Calculated properties

- tetragonal AsCl5 (arsenic pentachloride) [I41/amd, #141]: r²SCAN+D3 E_form -0.59 eV/atom
- Ti3O [Fddd]: PBEsol E_form -1.39 eV/atom
- tetragonal Cr1 Fe1 Rb1 Se2 [I-4m2, #119]: r2SCAN E_form -0.78 eV/atom
- orthorhombic Al1 Be1 Fe1 O4 [Imma, #74]: r²SCAN+U E_form -2.56 eV/atom
- trigonal Li2 Se2 Ti1 [P-3m1, #164]: r2SCAN E_form -1.27 eV/atom
- cubic Co6 Ni1 Pt1 [Fm-3m, #225]: r2SCAN E_form -0.02 eV/atom
- hexagonal La3 Li1 Sb2 Te3 [P63/mcm, #193]: PBE E_form -1.32 eV/atom
- tetragonal Ag1 Hg1 Rb1 Te2 [I-4m2, #119]: r²SCAN+rVV10 E_form -0.52 eV/atom
- tetragonal Al1 H1 Sn1 Sr1 [P4/nmm, #129]: r2SCAN E_form -0.48 eV/atom
- BaAgBi [P63/mmc]: PBE E_form -0.68 eV/atom
- ZrGeTe [P4/nmm]: PBEsol E_form -0.88 eV/atom
- NbW2Os [P42/mmc]: r2SCAN E_form -0.09 eV/atom
- cubic B1 Li2 Ni6 [Fm-3m, #225]: PBE E_form -0.11 eV/atom
- orthorhombic I1 S1 Tm1 [Pmmn, #59]: PBE E_form -1.82 eV/atom
- orthorhombic Pt2 Sr1 Y1 [Cmcm, #63]: PBE E_form -0.96 eV/atom
- orthorhombic Ni2 Sn1 Th2 [Cmmm, #65]: r2SCAN E_form -0.59 eV/atom
- rhombohedral In1 S2 Y1 [R-3m, #166]: PBE E_form -1.44 eV/atom
- tetragonal Al4 La1 Rh1 Si2 [P4/mmm, #123]: r2SCAN E_form -0.68 eV/atom
- cubic Al1 Au3 [Pm-3m, #221]: r2SCAN E_form -0.17 eV/atom
- orthorhombic In1 N2 Pr1 [Pna21, #33]: PBEsol E_form -0.59 eV/atom
- trigonal Al1 F6 Li1 Yb1 [P-31c, #163]: r2SCAN E_form -3.78 eV/atom
- orthorhombic Ag1 Ba1 O5 Ru1 [Imma, #74]: r2SCAN E_form -1.39 eV/atom
- NaMnTiTe4 [Pm]: r2SCAN E_form -0.75 eV/atom
- tetragonal Mg1 S2 [P-421m, #113]: HSEsol E_form -0.90 eV/atom
- MnRh2Bi [Fm-3m]: r2SCAN E_form -0.20 eV/atom
- NaTlSe2 [I4/mcm]: HSEsol E_form -0.63 eV/atom
- tetragonal PtI2 (platinum diiodide) [I41/a, #88]: HSE06+D3 E_form -0.18 eV/atom; vs measured: PtI2 (phase not stated): formation enthalpy -16.7 kJ/mol, or -0.0577 eV/atom (298 K)
- monoclinic Fe3(H2PO4)(PO4)(OH)5·H2O [Cm, #8]: r²SCAN+U+rVV10 E_form -1.59 eV/atom
- monoclinic Bi5 Na3 Ni2 O18 Sr2 [Cm, #8]: r²SCAN+U E_form -1.52 eV/atom
- WOs3 [P63/mmc], no spin: PBE E_form -0.06 eV/atom
- monoclinic Li2PtO3 (lithium platinate) [C2/m, #12], treated as non-magnetic: r2SCAN E_form -1.40 eV/atom
- PbSe [R3]: r²SCAN+rVV10 E_form -0.49 eV/atom; vs measured: PbSe (Fm-3m): formation enthalpy -25.1 kcal/mol (298 K, hot-zone calorimetry)